First-principles data

Q: What does GGA-PBE give for In2PAs in P-4m2?
A: The lattice constant a is 4.296 Å, the lattice constant c is 6.072 Å, the density is 4.971 g/cm³ and the mean distance to the nearest neighbour is 2.616 Å.

Q: What does PBE+D3(BJ) give for indium monoselenide (InSe) in No. 160 ((0001)-plane biaxial strain: +1.5%) (remark: without LO-TO splitting)?
A: The highest zone-center phonon frequency is 218 cm-1.
Experimentally, unstrained InSe (γ (3R), R3m) has a highest zone-centre phonon of 225 cm⁻¹ (single crystal, A1 nonpolar mode, Raman scattering).

Task: estimate the GGA-PBE result for SiTiN₂ in No. 166.
Answer: density of states within about 0.2 eV of the Fermi level 0.148 states/eV per atom

Task: estimate the GGA-PBE result for Cd₂HgS₂Se in No. 44.
Answer: bulk modulus 50 GPa

Task: estimate the rev-vdW-DF2 result for MnCl2 in C2/m (remark: doubtful).
Answer: mean electron effective mass 2.26 m_e

Q: What does PET-OMAD-S (machine-learned potential) give for SnGe₂Te₃ in No. 8?
A: The formation energy is -0.16 eV/atom.

Q: What does GGA-PBE give for NbCr₂ZrP₄ in No. 6 (at 6 gigapascals)?
A: The calculated band gap is 0.00 eV.

Q: What does PET-OMat-S (machine-learned potential) give for InGaN₂ in No. 59?
A: The volume is 13.4 Å³/atom.